DFT results

Formula; Space group; System; Functional; Remark; Result; measured
C7H5NO5; No. 2; -1.6% biaxial strain in the (100) plane; r2SCAN+D3(BJ); doubtful; hole effective mass mh* harmonically averaged over directions 3.715 m₀; -
15R-zinc sulfide; No. 160; +0.75% uniaxial strain along [0001]; vdW-DF-C09; -; hole effective mass mh* harmonically averaged over directions 0.433 m₀; unstrained ZnS (phase not stated): hole mass = 0.59 m_e
ordered Hf0.8Zr0.2S2; No. 12; +1.5% shear strain between [010] and [001]; rev-vdW-DF2; -; "hole effective mass mh* harmonically averaged over directions 0.708 m₀; energy relative to the unstrained structure 0.805 meV atom⁻¹; stress in shear 0.783 GPa"; -
InAl5N6; No. 156; -; r2SCAN meta-GGA; -; hole effective mass mh* harmonically averaged over directions 0.816 m₀; -